crystal, space group, case, method, remark, result
monoclinic hafnium(IV) oxide, -, "pair made of an oxygen self-interstitial and tungsten incorporated on the hafnium sublattice, charge +1, spin 1/2, about C1 symmetry, nucleus: Hf with 8 O at 2.05 to 2.36 Å, 2.11 Å from the atom with the most spin", HSE06 hybrid DFT, this charge is never the stable one, N↑ − N↓ in the atom's Voronoi cell -0.015 electrons; s-orbital spin population in the atom's PAW sphere -0.001 electrons; p-orbital spin population in the atom's PAW sphere -0.001 electrons; d-projected spin magnetization within the atom's PAW sphere -0.015 electrons
amorphous Ga-Zn-O with Ga:Zn = 1:2, -, "Zn atom (bonded to 4 O; 3.52 Å from the defect) at interstitial H (charge +1; as a hydroxyl; nearest metals Ga at 2.5 Å, Zn at 2.5 Å, Zn at 2.8 Å, Ga at 3.0 Å and Zn at 3.3 Å)", HSE06 on r²SCAN geometries, such values missed their lab check; a learned potential made the glass; includes a lasting rearrangement of the glass, ⁶⁷Zn quadrupolar coupling constant C_Q 33.8 MHz
gas-phase oxidative addition of CH3CH2I to CuI to form Cu(C2H5)I2, -, -, PW6B95-D3(BJ) on a saddle from the learned potential OrbMol-v2, not checked against measurements; DFT didn't confirm this saddle; backside and radical paths weren't searched, electronic energy of the singlet transition state relative to the separated reactants -39.3 kJ/mol
amorphous In-Zn-O with In:Zn = 2:1, -, "In atom (bonded to 6 O at 2.12 to 2.26 Å), quenched, defect-free, sample ID 4", LAK on r²SCAN geometries, "such values missed their lab check, which had only other elements; a learned potential made the glass", ¹¹⁵In nuclear quadrupole coupling constant (C_Q) 124 MHz
"vacancy-compensated Nd-doped ZrO2 (monoclinic, P21/c) with 6.25% Nd on cation sites and 1.56% vacancies on O sites", -, "+2% biaxial strain relative to the polar phase's (111) plane, lowest-energy orientation for this phase, one Zr30Nd2O63 SQS cell", r²SCAN+rVV10, not checked against measurements, shortest axis of the pseudocubic unit cell 5.011 angstrom; intermediate pseudocubic lattice parameter 5.160 angstrom; length of the longest pseudocubic cell edge 5.359 angstrom
HF-mediated oxidation of the Ge-H linkage of cluster GeH2(SiH3)-H (SiGe model) by H2O2 in H2O, -, "one-step oxidation mechanism, with 3 additional explicit waters, etchant as a preformed complex at 1 M", ωB97M-V/C-PCM//B3LYP-D4, this method missed its lab check, "G_rel of the reactant complex (RC) at 25 °C, with the infinitely separated reactants set to zero 36.2 kJ/mol; ΔG(separated reactants → product complex) at 25 °C -348.5 kJ/mol"
diffusion of the pair of substitutional Al and a vacancy on Ta sites along the (11-21) twin boundary in WC-type TaN, -, -, DFT (PBEsol), not checked against measurements; not relaxed in its magnetic state, E_segr vs the same defect in bulk TaN (<0 = bound) -2.16 eV
the reaction CH3C(O)2CC(O)O* → CH3C(O)O* + CC(O)O* on Rh(100), -, -, RPBE//rev-vdW-DF2, not checked against measurements, "energy change of the surface reaction, each species adsorbed on its own -1.40 eV"
zincblende gallium monophosphide, -, "v_P-mediated S_P diffusion, path: the lowest for long-range travel, charge -2", HSE06 hybrid DFT, a rival form or path lies close; not checked against measurements, "lowest principal value of the migration dipole tensor, P_saddle − ⟨P_ground⟩ with the ground state averaged over its orientations (positive when it dilates the lattice) -22.9 eV; middle eigenvalue of ΔP = P_saddle − ⟨P_ground state⟩, with ⟨ ⟩ the average over orientations (positive for lattice expansion) 6.4 eV; largest principal value of the saddle-point elastic dipole tensor relative to the orientationally averaged ground-state dipole tensor (positive for lattice expansion) 8.9 eV"
MgZn3Se4, "P-43m, no. 215", "gold in an interstitial position, ordered phase of the alloy", DD-RSH-CAM, a lower state may be missing; a charge may not be stable; this method missed its lab check on levels, 0–0 transition energy for hole capture starting from charge state 0 2.90 eV; lattice relaxation energy for hole capture by the 0 charge state 0.52 eV; PL band maximum ħω_max for radiative capture of a VBM hole in charge state 0 2.39 eV; luminescence band width at 300 K for capture of a hole by the defect with charge 0 0.40 eV
the reaction SiH3Cl* → SiH2Cl* + H* on Si-terminated NiSi2(111) precovered with 7.8 CO per nm², -, 1.15 nm² cell, RPBE//rev-vdW-DF2, the layer has a lower arrangement that the search missed; the surface itself rearranges; counts from the reactant's rearranged layer; the layer is metastable, "saddle-point energy with respect to the gaseous reactant 1.60 eV; coverage-induced shift of the transition-state energy from its clean-surface value, both relative to the gas phase 0.84 eV"
a-InGaZnO (In:Ga:Zn = 4:1:1), -, "O atom (bonded to 3 In and 1 Zn; 3.53 Å from the defect) at interstitial H (charge -1; as H on metal; nearest metals Zn at 1.6 Å, In at 1.9 Å, Ga at 2.8 Å, In at 2.9 Å and Ga at 3.0 Å)", r2SCAN meta-GGA, "not checked against measurements; a learned potential made the glass; usually not the lowest form at this charge; includes a lasting rearrangement of the glass; without the cell's charged background, about 0.2 eV higher per unit of positive charge; with the core hole its sign may differ", "O 1s binding energy shift in the initial-state approximation, relative to the O mean in the pristine film 0.31 eV; defect-induced initial-state shift in the O 1s binding energy of the same atom 0.11 eV"
bare α-Al2O3(0001), -, "Ti atom (bonded to 4 I, and to 3 O of the surface) of intact adsorbed TiI4, coverage 0.73 per nm²", r²SCAN ΔSCF on r²SCAN+rVV10 geometries, "its lab check passed, but had no case like this; partly dissociated, with a bond stretched by over 18%; its calibration, in a metal, may not carry over; at best metastable, as a reacted form is lower; less sure, as electrons probably drifted into a level that the hole pulls down; less sure for a transition metal in a compound", binding energy E_b of the titanium 2p3/2 level with respect to the vacuum level of the surface without adsorbates (calibrated to one measured line) 462.44 eV
H interstitial near the interfaces of a Hf0.5Zr0.5O2/SiO2/Si(001) gate stack, -, "0.6 Å into a-SiO2 from interface 2 (first SiO2-Hf0.5Zr0.5O2 interface), bonded to 1 O for q = +1, to 1 Hf for q = -1", r2SCAN meta-GGA, "one site in one model; one charge is only metastable; the H stays a proton, with its electrons on the stack's own atoms; the same calculation in HSE06 missed its lab check", defect level (+1/0) above E_V of silicon 0.97 eV
InAl3As4, "P-43m, no. 215", "bismuth incorporated on the indium sublattice, atomically ordered alloy, each species in equilibrium with its pure elemental phase", rev-vdW-DF2 with HSE06 band edges, not checked against measurements, formation energy with the Fermi level at midgap 1.82 eV; defect charge state q (E_F at midgap) 0.00 e
O vacancy decorated with 2 F atoms in the interfacial region of orthorhombic HfO2(100) on amorphous SiO2, -, "0.3 Å from interface 1, on the orthorhombic HfO2 side", r2SCAN meta-GGA, one site in one model; not checked against measurements, "passivation ΔE (exothermic negative) for atom exchange with F2 molecules, Fermi level at mid-gap in orthorhombic HfO2 -8.22 eV; passivation reaction energy (negative if exothermic) from 2 HF, releasing H2 (Fermi level at mid-gap of orthorhombic HfO2) -2.59 eV"
cyclo[CH2CHCHCHCHCH]* decomposition to C6H6* and adsorbed atomic hydrogen on the (100) surface of iridium, -, -, rev-vdW-DF2, not checked against measurements, "energy change of the surface reaction, each species adsorbed on its own -0.67 eV"
a-InGaZnO (In:Ga:Zn = 1:2:1), -, "O atom (bonded to 1 In, 2 Ga and 1 Zn; 3.88 Å from the defect) at an O vacancy with one H 2.4 Å away (charge -1; as H on metal; the missing O was bonded to 3 Ga; the metals nearest to the vacant site are Ga at 1.4 Å, Zn at 2.0 Å, Ga at 2.3 Å, Zn at 3.0 Å and Ga at 3.2 Å)", LAK on r²SCAN geometries, "such values missed their lab check; a learned potential made the glass; metals trap two of the electrons, and in HSE06 such forms are almost never as stable as charge +1", ¹⁷O C_Q 1.91 MHz
dissociation of adsorbed SiH3Cl into adsorbed SiH2Cl and H on the Si-terminated C54-TiSi2(111) surface precovered with 3.7 N(CH3)2/nm², -, surface cell area 1.36 nm², optB88-vdW//rev-vdW-DF2, "the same calculation in rev-vdW-DF2 missed its lab check on clean surfaces' barriers; the layer rearranges into a higher form than its reference, and a lower one may exist; no saddle, as the path falls straight to the products", proposed-path E_max relative to infinitely separated product adsorbates 0.42 eV
bixbyite diindium trioxide, "Ia-3, no. 206", "selenium incorporated on the oxygen sublattice, charge +1, spin 1/2, about C1 symmetry, nucleus: In with 6 O at 2.16 to 2.22 Å, 3.44 Å from the atom with the most spin", PBEsol on HSE06 geometries, this charge is never the stable one, ¹¹⁵In nuclear quadrupole coupling constant 165 MHz; N↑ − N↓ in the atom's Voronoi cell -0.003 electrons
the reaction Pt(CH2CHCH2)2* → Pt(CH2CHCH2)* + CH2CHCH2* on Pt(111), -, -, RPBE//rev-vdW-DF2, this method puts whole depositions too far uphill, "energy change of the surface reaction, each species adsorbed on its own -0.28 eV"
gas-phase reaction HfCpCl3 + SiH3OH → Hf(OSiH3)CpCl2 + HCl, -, "second reactant: a molecular model of a lone silanol, in its smallest model; surface modeled: silica", ωB97X-D3(BJ), -, entropy change of the reaction at 298 K and 1 bar -26.2 J/(mol K)
amorphous SiO2 presenting 1.4 free OH per nm², -, "ligand transfer O* + BBr3 → O-BBr2* + Br*, which hands Br to a top Si atom (originally bonded to 4 O), 1.45 nm² surface cell", rev-vdW-DF2//r²SCAN+rVV10, "not checked against measurements; one patch of a glass that a learned potential made; the site is in a strained three-membered ring; the surface is metastable, as it has a lower form", adsorption energy before reaction (negative if bound) -0.43 eV; energy change from the separated reactants to the product -1.65 eV
"GaN(0001), with H on three in four of the top Ga atoms", -, "recoil ejection of H from the surface, single trajectory, topmost H bonded to 1 surface Ga atom and given 3.63 eV of kinetic energy along the outward normal, 1.05 nm² supercell, T = 0 K", r²SCAN molecular dynamics, -, atomic-sphere-projected spin magnetic moment of the hydrogen at 2.15 fs into the trajectory 0.00 Bohr magnetons; atomic-sphere-projected spin magnetic moment of the hydrogen at 4.93 fs into the trajectory 0.00 Bohr magnetons; atomic-sphere-projected spin magnetic moment of the hydrogen at 9.04 fs into the trajectory 0.31 Bohr magnetons; atomic-sphere-projected spin magnetic moment of the hydrogen at 13.83 fs into the trajectory 0.34 Bohr magnetons
CdF2(111), -, "reaction Cd(acac)* + F* + Hacac(g) → Cd(acac)2* + HF(g) at a top Cd atom (originally bonded to 7 F), 1.50 nm² cell", RPBE//r²SCAN+rVV10, not checked against measurements, reaction energy ΔE for taking up the ligand 1.02 eV
Hf(NH2)2F2 + NH3 → Hf(NH2)3F + HF (gas-phase protonolysis), -, -, collision-limit rate theory on PW6B95-D3(BJ)//ωB97X-D3(BJ), "the same calculation in ωB97M-V missed its lab check on rates; no saddle was found, and the real rate may be far lower", log10 of an upper limit on the rate constant (cm³ molecule⁻¹ s⁻¹) at 100 °C in the high-pressure limit -25.9; log10 of an upper limit on the rate constant (cm³ molecule⁻¹ s⁻¹) at 200 °C in the high-pressure limit -22.4; log10 of an upper limit on the rate constant (cm³ molecule⁻¹ s⁻¹) at 300 °C in the high-pressure limit -20.1; log10 of an upper limit on the rate constant (cm³ molecule⁻¹ s⁻¹) at 400 °C in the high-pressure limit -18.4
Al–H bond scission of AlH* to Al* + H* over Ni(111), -, -, RPBE//rev-vdW-DF2, the saddle is mainly another motion than the bond's breaking, barrier height from the adsorbed reactant to the transition state 0.82 eV
wurtzite indium mononitride, "P6_3mc, no. 186", iridium incorporated on the indium sublattice, DD-RSH-CAM, this method missed its lab check, highest thermodynamically stable charge state 2 e; lowest thermodynamically stable charge state 0.00 e
gas-phase reaction CH2CCHNH2 → CHCCHNH + H2, -, -, transition-state theory on CCSD(T)//PBE0-D3(BJ) with Lindemann falloff, the same calculation in ωB97M-V missed its lab check on main-group rates, lg(k/s⁻¹) at 300 °C in 100 Pa of N2 -14.2
"bare AlN(10-10) following fluorine adsorption, 13.0 × 10¹⁴ cm⁻² F added", -, 0.93 nm² surface cell, r²SCAN+rVV10, "a rebuilt layer, which a real surface needn't reach; not fully relaxed", "average Bader charge before modification on lifted surface Al bonded to 4 added F 2.43 e; mean Bader charge after the modification, lifted surface Al bonded to 4 F of the added atoms 2.60 e"
columbium carbide, "Fm-3m, no. 225", interstitial rhodium (Rh_i) diffusion, r2SCAN meta-GGA, -, Bader charge on Rh at the saddle point -0.25 e; Rh magnetic moment at the saddle point 0 Bohr magnetons; relaxation volume at the saddle point 23.3 Å^3; minimum Rh-C distance at the transition state 1.93 angstrom; minimum Rh-Nb distance at the transition state 2.12 angstrom
a-InGaZnO (In:Ga:Zn = 2:1:2), -, "Zn atom (bonded to 4 O; 3.45 Å from the defect) at interstitial H (charge -1; as a hydroxyl; nearest metals Zn at 2.6 Å, In at 2.6 Å, In at 2.9 Å, In at 2.9 Å and In at 3.0 Å)", LAK on r²SCAN geometries, "such values missed their lab check; a learned potential made the glass; it may ionize in a larger cell; metals trap two of the electrons, and in HSE06 such forms are almost never as stable as charge +1", ⁶⁷Zn quadrupolar coupling constant C_Q 23.0 MHz